Q: What does r2SCAN+rVV10 give for a neutral O atom on N's site in H-covered GaN(0001) surface with (2×2) periodicity and N adatoms (1.05 nm² surface cell) (remark: the polar slab has an unscreened field)?
A: The d_mean of the O–host bonds, O in the 2nd atomic layer is 2.00 Å, the mean length of the O atom's bonds to the host (in the fourth atomic layer) is 2.01 Å and the average O–host bond length for O in the sixth atomic layer is 2.02 Å.